First-principles data

Calculations on a Si atom (bonded to 3 O at 1.62 to 1.69 Å and 1 Si at 2.48 Å; 1.2 Å from the defect's centre; 3.7 Å into the amorphous SiO2 from the interface) at an O vacancy (charge 0; 2.6 Å into the amorphous SiO2 from the interface) in a stack of SiO2 on 4H-SiC(1-100) with PBEsol ΔSCF on HSE06 geometries (remark: atoms' shifts narrowly missed their lab check; one small model of the interface; the frozen core made Si's shifts 12% too large in test molecules) yield a ΔBE (Si 2p, same atom, with defect minus without) of -0.71 eV, a Si 2p initial-state shift referenced to the same atom without the defect of -0.08 eV and a contribution of final-state screening to the silicon 2p XPS shift compared with the same atom without the defect of -0.63 eV.
With r2SCAN ΔSCF on HSE06 geometries, we obtain for a Si atom (bonded to 3 Si at 2.41 to 2.52 Å; 1.8 Å from the defect's centre; 8.4 Å into the Si from the interface) at a Si vacancy (charge -1; spin moment 1 μB; 7.6 Å into the Si from the interface) in a stack of 1.5% biaxially tensile-strained SiO₂/Si(001) stack (remark: atoms' shifts narrowly missed their lab check; one small model of the interface; the mean of any spin-split line; the frozen core made Si's shifts 12% too large in test molecules) a ΔBE (Si 2p, same atom, with defect minus without) of 0.07 eV.
Calculations on a Si atom (bonded to 3 N at 1.76 to 1.85 Å and 1 Si at 2.58 Å; 1.7 Å from the defect's centre; 4.5 Å into the amorphous Si3N4 from the interface at the Ga face (0001) of GaN) at an N vacancy (charge -1; 3.4 Å into the amorphous Si3N4 from the interface at the Ga face (0001) of GaN) in a stack of Si₃N₄ on the polar planes of GaN with HSE06 ΔSCF (remark: atoms' shifts narrowly missed their lab check; one small model of the interface; the frozen core made Si's shifts 12% too large in test molecules) yield a Si 2p core-level shift with respect to the mean binding energy in the interior of a-Si₃N₄ without the defect of -1.90 eV.
With HSE06 ΔSCF, we obtain for a Si atom (bonded to 1 F at 1.57 Å and 3 O at 1.59 to 1.61 Å; bonded to the added F; 3.7 Å into the amorphous SiO2 from the interface) at an O vacancy with added 2 F (charge 0; 5.3 Å into the amorphous SiO2 from the interface) in a stack of bilayer model 2 of a-SiO₂ on top of a-InGaZnO₄ (remark: atoms' shifts narrowly missed their lab check; one small model of the interface; the frozen core made Si's shifts 12% too large in test molecules) a Si 2p core-level shift with respect to the mean binding energy in the interior of a-SiO₂ without the defect of 0.13 eV.
With HSE06 ΔSCF on r2SCAN geometries, we obtain for the B_Al–Si_Al complex in wurtzite aluminum nitride (charge -1, atom: Si with 4 N at 1.68 to 1.80 Å, part of the defect) (remark: such values missed their lab check; the frozen core may make Si's shifts 10 to 20% too large) a Si 2p binding energy minus that of silicon substituting for aluminum in charge state +1 of -1.44 eV.
Calculations on the N_O–Si_Al complex in corundum (alumina) (charge -2, atom: Si with 1 N at 1.69 Å and 2 O at 1.76 Å, part of the defect) with HSE06 ΔSCF on r2SCAN geometries (remark: such values missed their lab check; the frozen core may make Si's shifts 10 to 20% too large) yield a Si 2p binding energy minus that of silicon substituting for aluminum in charge state +1 of -4.80 eV.
With PBEsol ΔSCF on HSE06 geometries, we obtain for a Si atom (bonded to 1 O at 1.62 Å, 1 F at 1.64 Å and 2 Si at 2.34 to 2.38 Å; bonded to the added F; 0.4 Å into the Si0.75Ge0.25 from the Si0.75Ge0.25/SiO2 interface at the channel's upper face) at an O vacancy with added 2 F (charge 0; 0.2 Å into the Si0.75Ge0.25 from the Si0.75Ge0.25/SiO2 interface at the channel's upper face) in a stack of HfO2/SiO2 on Si0.75Ge0.25(001) strained to Si (remark: atoms' shifts narrowly missed their lab check; one small model of the interface; the alloy is an ordered stand-in; the frozen core made Si's shifts 12% too large in test molecules) a ΔBE (Si 2p, same atom, with defect minus without) of 0.40 eV, a Si 2p initial-state shift referenced to the same atom without the defect of 0.41 eV and a contribution of final-state screening to the silicon 2p XPS shift compared with the same atom without the defect of -0.01 eV.
With PBEsol ΔSCF on r2SCAN geometries, we obtain for the Si_B–Si_B complex in hexagonal boron nitride (at the measured lattice, charge 0, atom: Si with 4 N at 1.64 to 1.95 Å, part of the defect) (remark: such values missed their lab check; the frozen core may make Si's shifts 10 to 20% too large) a Si 2p binding energy minus that of silicon substituting for boron in charge state +1 of -0.77 eV.
Calculations on a Si atom (bonded to 3 O at 1.60 to 1.62 Å and 1 N at 1.69 Å; 4.2 Å from the defect's centre; 0.4 Å into the amorphous SiO2 from the interface) at interstitial O (charge 0; 0.5 Å into the amorphous Si3N4 from the interface) in a stack of SiO2 on Si3N4 with HSE06 ΔSCF (remark: atoms' shifts narrowly missed their lab check; one small model of the interface; the frozen core made Si's shifts 12% too large in test molecules; includes this model's interface dipole) yield a Si 2p core-level shift with respect to the mean binding energy in the interior of a-Si₃N₄ without the defect of 0.65 eV.
With r2SCAN ΔSCF on HSE06 geometries, we obtain for a Si atom (bonded to 4 N at 1.69 to 1.89 Å; 2.8 Å from the defect's centre; 0.9 Å into the amorphous Si2N2O from the interface) at an N vacancy (charge +1; 3.2 Å into the amorphous Si2N2O from the interface) in a stack of Si₂N₂O film on the Si(001) substrate (remark: atoms' shifts narrowly missed their lab check; one small model of the interface; the frozen core made Si's shifts 12% too large in test molecules) a ΔBE (Si 2p, same atom, with defect minus without) of 0.63 eV.
Calculations on the Si_Zr–Ta_Zr complex in baddeleyite (zirconia) (charge -1, atom: Si with 3 O at 1.74 to 1.79 Å, part of the defect) with HSE06 ΔSCF on r2SCAN geometries (remark: such values missed their lab check; the frozen core may make Si's shifts 10 to 20% too large) yield a Si 2p binding energy minus that of silicon substituting for zirconium in charge state 0 of -3.25 eV.
Calculations on a Si atom (bonded to 4 O at 1.56 to 1.77 Å; 2.7 Å from the defect's centre; 1.2 Å into the amorphous SiO2 from the interface) at an O vacancy (charge +2; 2.9 Å into the amorphous SiO2 from the interface) in a stack of a-Al₂O₃ on a-SiO₂ with PBEsol ΔSCF on HSE06 geometries (remark: atoms' shifts narrowly missed their lab check; one small model of the interface; the frozen core made Si's shifts 12% too large in test molecules) yield a ΔBE (Si 2p, same atom, with defect minus without) of 1.99 eV, a Si 2p initial-state shift referenced to the same atom without the defect of 1.97 eV and a contribution of final-state screening to the silicon 2p XPS shift compared with the same atom without the defect of 0.02 eV.
With PBEsol ΔSCF on HSE06 geometries, we obtain for a Si atom (bonded to 3 Si at 2.33 to 2.47 Å; 3.8 Å from the defect's centre; 4.3 Å into the Si from the interface) at a Si vacancy (charge 0; 4.6 Å into the Si from the interface) in a stack of HfO₂ film on the Si(001) substrate (remark: atoms' shifts narrowly missed their lab check; one small model of the interface; atoms move off their sites; the defect has rebonded away from its first site; the frozen core made Si's shifts 12% too large in test molecules) a ΔBE (Si 2p, same atom, with defect minus without) of 0.37 eV, a Si 2p initial-state shift referenced to the same atom without the defect of 0.61 eV and a contribution of final-state screening to the silicon 2p XPS shift compared with the same atom without the defect of -0.24 eV.
With r2SCAN ΔSCF on HSE06 geometries, we obtain for a Si atom (bonded to 3 O at 1.63 to 1.70 Å and 1 Al at 2.53 Å; bonded to the added Al; at the interface) at an O vacancy with 2 Al in place of Hf and Zr beside it (charge -2; 1.0 Å into the orthorhombic Hf0.5Zr0.5O2 from the interface) in a stack of o-Hf₀.₅Zr₀.₅O₂(100) on a-SiO₂ (remark: atoms' shifts narrowly missed their lab check; one small model of the interface; the alloy is an ordered stand-in; the frozen core made Si's shifts 12% too large in test molecules) a Si 2p core-level shift with respect to the mean binding energy in the interior of a-SiO₂ without the defect of -2.16 eV.
Calculations on a Si atom (bonded to 4 O at 1.60 to 1.63 Å; 3.9 Å from the defect's centre; 1.7 Å into the amorphous SiO2 from the SiO2/HfO2 interface nearest the channel's upper face) at interstitial O (charge 0; 1.1 Å into the amorphous SiO2 from the Si/SiO2 interface at the channel's upper face) in a stack of HfO₂/SiO₂ on a (001)-oriented silicon substrate with PBEsol ΔSCF on HSE06 geometries (remark: atoms' shifts narrowly missed their lab check; one small model of the interface; atoms move off their sites; the frozen core made Si's shifts 12% too large in test molecules; includes this model's interface dipole) yield a Si 2p core-level binding-energy shift ΔE_B from the average peak position inside the pristine silicon of 3.07 eV, an initial-state component of the Si 2p binding-energy shift, referenced to the average peak position inside the pristine silicon of 1.06 eV and a Si 2p final-state shift, referenced to the mean peak position in the interior of the pristine Si of 2.01 eV.
With PBEsol ΔSCF on r2SCAN geometries, we obtain for P on Si's site next to Si on Hf's site in HfSiO4 (space group I41/amd) (charge -1, atom: Si with 3 O at 1.85 to 2.03 Å, part of the defect) (remark: such values missed their lab check; the frozen core may make Si's shifts 10 to 20% too large) a ΔBE(Si 2p) vs. defect-free bulk of -1.25 eV.